DFT results

Q: What does DFT-r2SCAN give for V_As^× (site 1 of 3) in In4GaAs5 [I-4m2] (vs. pure elements, 30 atoms/cell)?
A: The E_form is 3.0 eV.

Task: estimate the rev-vdW-DF2 result for Zr5TaRu8Ga2 [P2/m] (remark: doubtful: it includes the strain energy of another functional's geometry).
Answer: E_form -0.6 eV atom⁻¹

Q: What does DFT-HSE06 give for a thin (100)-oriented layer of ZrTiAg (around 9 Å in thickness)?
A: The calculated E_gap is 0.0 eV.

Task: estimate the SevenNet-l3i5 (machine-learned potential) result for Pd_Hg in stannite Cu2HgSnTe4 (substitution level 1/4).
Answer: substitution energy -0.1 eV

Task: estimate the DFT-r2SCAN result for ZrTiAs2TeSe [Imm2].
Answer: average nearest-neighbor distance around Se (CN = 4) 2.838 Å

Q: What does MACE-MPA-0 (machine-learned potential) give for a neutral Hf-on-La antisite in LaHf2Ir2 [I4/mmm] (25-atom cell, from the pure elements)?
A: The E_form is 1.5 eV.

Q: What does DFT-r2SCAN give for the (110) surface of Gd2AgZn [P4/mmm] (10.1-Å-thick slab)?
A: The WF is 3.3 eV.

Q: What does MS-B86bl give for Ge substituting for Si in Zr5Si3 [P-31m] (1 in 18)?
A: The density of states N(E) averaged over approximately EF ± 0.4 eV is 0.497 states/eV per atom.

Q: What does DFT-HSE06 give for the (11-20) surface of Ba3Ca [P-6m2] (8.4-Å-thick slab) (remark: doubtful: it includes the strain energy of another functional's geometry)?
A: The surface energy γ is 0.3 J m-2.

Q: What does PBEsol+D3(BJ) give for the (100) surface of Cd2SeTe [P4/nmm] (6.2-Å-thick slab)?
A: The WF is 4.9 eV.

Task: estimate the DFT-PBEsol result for the (100) surface of BaMgZnGa2 [I-4m2] (4.5 Å film).
Answer: density of states N(E) averaged over approximately EF ± 0.2 eV 0.568 states/eV per atom

Task: estimate the DFT-HSE06 result for O_C in antiperovskite Ti3AlC (substitution level 1/8).
Answer: density of states N(E) averaged over approximately EF ± 0.4 eV 0.519 states/eV per atom